crystal  symmetry  theory  remark  result
CuAs2O4  P42/mbc  revPBE+D3  -  formation energy -0.8 eV per atom
Ba2ZnWO6  Fm-3m  PBE+D3  of the electrons alone, at long wavelengths  refractive index 2.22; birefringence 0.000